When SnSi₄C₅ (R3m, #160) (+3% strain along the [11-20] axis, no transverse cell relaxation) is calculated with PBEsol, the mean NN distance is 1.911 Å, the smallest first-neighbour distance of carbon is 1.853 Å and the longest C–neighbour distance in the first coordination sphere is 2.067 Å.

We ran PBEsol on HfAu (Pm-3m, #221) (in the unit cell of HfCu) and found that its mean NN distance is 2.771 Å and its Au-site bond length averaged over the 8 nearest neighbours is 2.771 Å.

When In₃GaP₂As₂ (Cm, #8) (under biaxial strain of +4.5% in the (001) plane, other dimensions fixed) is calculated with PBEsol, the mean NN distance is 2.545 Å, the smallest first-neighbour distance of phosphorus is 2.422 Å and the longest P–neighbour distance in the first coordination sphere is 2.649 Å.

When InAl₅As₆ (P3m1, #156) ([1-100]–[11-20] shear strain: +1.2%) is calculated with PBEsol, the mean NN distance is 2.467 Å, the smallest first-neighbour distance of indium is 2.561 Å and the longest In–neighbour distance in the first coordination sphere is 2.626 Å.

We ran PBE on In₂GaAlAs₄ (Pmm2, #25) ([100]–[001] shear strain: +3.6%) and found that its mean NN distance is 2.532 Å, its smallest first-neighbour distance of gallium is 2.503 Å and its longest Ga–neighbour distance in the first coordination sphere is 2.544 Å.

We ran PBE on BiAlO3 (R3m) (+1.5% uniaxial strain along [11-20], other dimensions held) and found that its mean NN distance is 1.963 Å, its smallest first-neighbour distance of bismuth is 2.278 Å and its longest Bi–neighbour distance in the first coordination sphere is 2.284 Å.

When a sheet of PbO (uniaxially strained in-plane by +6%, normal to a shortest lattice vector) is calculated with PBE, the mean NN distance is 2.326 Å, the height difference Δz between the highest and lowest atoms is 2.363 Å, the smallest first-neighbour distance of oxygen is 2.326 Å, the longest O–neighbour distance in the first coordination sphere is 2.398 Å and the in-plane lateral strain is -5.462 %.

We ran PBEsol on Al₃PAs₂ (P6₃mc, #186) (in the unit cell of Ga₃PAs₂) and found that its mean NN distance is 2.403 Å and its Al-site bond length averaged over the 4 nearest neighbours is 2.418 Å.

When TiBiFe₂O₆ (R3, #146) (-2.25% strain along the [11-20] axis, no transverse cell relaxation) is calculated with PBE (remark: doubtful: the cells may differ in a second way, such as a distortion that only some of them made, so their differences needn't come from the stated change), the mean NN distance is 1.978 Å, the smallest first-neighbour distance of oxygen is 1.920 Å and the longest O–neighbour distance in the first coordination sphere is 2.292 Å.

We ran PBE on MnFe2Pt2Ni7 (Pmmm) (+2% uniaxial strain along [001], other dimensions held) and found that its mean NN distance is 2.555 Å, its smallest first-neighbour distance of nickel is 2.525 Å and its longest Ni–neighbour distance in the first coordination sphere is 2.680 Å.

When CoPt3Cu2 (P3m1) (-4.5% biaxial strain in the (11-20) plane, other dimensions held) is calculated with PBEsol, the mean NN distance is 2.461 Å, the smallest first-neighbour distance of cobalt is 2.367 Å and the longest Co–neighbour distance in the first coordination sphere is 2.681 Å.

We ran PBEsol on a sheet of Mg2Cd2I5Cl3 (+2% biaxial strain in its plane) and found that its mean NN distance is 2.750 Å, its height difference Δz between the highest and lowest atoms is 3.479 Å, its smallest first-neighbour distance of cadmium is 2.779 Å and its longest Cd–neighbour distance in the first coordination sphere is 2.934 Å.

We ran r2SCAN on Zn₂SiGeP₄ (Pc, #7) (under biaxial strain of +3.6% in the (010) plane, other dimensions fixed) and found that its mean NN distance is 2.325 Å, its smallest first-neighbour distance of germanium is 2.359 Å and its longest Ge–neighbour distance in the first coordination sphere is 2.415 Å.

When Sb₄S₃Te₃ (C2/m, #12) (+2.4% strain along the [001] axis, no transverse cell relaxation) is calculated with PBE+D3(BJ), the mean NN distance is 2.782 Å, the smallest first-neighbour distance of sulfur is 2.614 Å and the longest S–neighbour distance in the first coordination sphere is 3.142 Å.

We ran r2SCAN on CuZnO2 (P3m1) (+3.38% shear strain between [1-100] and [0001]) and found that its mean NN distance is 1.943 Å, its smallest first-neighbour distance of zinc is 1.941 Å and its longest Zn–neighbour distance in the first coordination sphere is 2.008 Å.

When TiOCl (Pmmn, #59) (under biaxial strain of +3% in the (001) plane, other dimensions fixed) is calculated with r2SCAN+D3(BJ), the mean NN distance is 2.168 Å and the longest Ti–neighbour distance in the first coordination sphere is 2.060 Å.